Computed values

ωB97M-V//ωB97X-D3(BJ) gives the gas-phase dissociative ionization e⁻ + Ru(allyl)Br(CO) → Ru(allyl)(CO)⁺ + Br + 2 e⁻ (remark: not checked against measurements) a thermochemical threshold energy at 0 K of 10.26 eV.
r2SCAN-D4//ωB97X-D3(BJ) predicts that the gas-phase dissociative electron attachment e⁻ + Ti(iPr)Cl3 → TiCl3⁻ + iPr (remark: not checked against measurements) has a thermochemical threshold energy at 0 K of 0.21 eV.
B2GP-PLYP-D3(BJ)//ωB97X-D3(BJ) gives the electron-induced dipolar dissociation of gaseous CF₂ClBr into Br⁻ and CF₂Cl⁺ (remark: not checked against measurements) a thermochemical threshold energy at 0 K of 7.92 eV.
PBE0-D3(BJ)//ωB97X-D3(BJ) gives the gas-phase reaction e + IrOCl₄ → IrCl₄ + O⁺ + 2e (remark: not checked against measurements) a thermochemical threshold energy at 0 K of 16.75 eV.
r2SCAN-D4//ωB97X-D3(BJ) predicts that dissociative electron attachment to gas-phase V(SH)₃ producing V(SH)₂⁻ and SH (remark: not checked against measurements) has a thermochemical threshold energy at 0 K of 1.49 eV.
PBE0-D3(BJ)//ωB97X-D3(BJ) predicts that the gas-phase dissociative ionization e⁻ + ZnEt(SMe) → ZnEt⁺ + SMe + 2 e⁻ (remark: not checked against measurements) has a thermochemical threshold energy at 0 K of 10.23 eV.
PBE0-D3(BJ)//ωB97X-D3(BJ) gives the gas-phase electron–V(O)H collision process yielding the VO⁺ fragment ion, a neutral H atom and 2 free electrons (remark: not checked against measurements) a thermochemical threshold energy at 0 K of 9.76 eV.
ωB97M-V//ωB97X-D3(BJ) gives dissociative electron capture by gaseous SiFBr₃ to give SiFBr₂⁻ and atomic bromine (remark: not checked against measurements) a thermochemical threshold energy at 0 K of 0.84 eV.
ωB97M-V//ωB97X-D3(BJ) predicts that the gas-phase dissociative ionization e⁻ + HfCp2(OMe) → HfCp(OMe) + Cp⁺ + 2 e⁻ (remark: not checked against measurements; spin-contaminated) has a thermochemical threshold energy at 0 K of 12.64 eV.
B2GP-PLYP-D3(BJ)//ωB97X-D3(BJ) predicts that the gas-phase ion-pair formation e⁻ + AlF3 → AlF2⁺ + F⁻ + e⁻ (remark: not checked against measurements) has a thermochemical threshold energy at 0 K of 11.90 eV.
r2SCAN-D4//ωB97X-D3(BJ) predicts that the gas-phase dissociative ionization e⁻ + SiH2Me2 → SiH2Me + CH3⁺ + 2 e⁻ (remark: not checked against measurements) has a thermochemical threshold energy at 0 K of 13.67 eV.
r2SCAN-D4//ωB97X-D3(BJ) gives the gas-phase dissociative electron attachment e⁻ + TaEtCl → TaEt + Cl⁻ (remark: not checked against measurements; a ground state's spin is unsure) a thermochemical threshold energy at 0 K of 1.90 eV.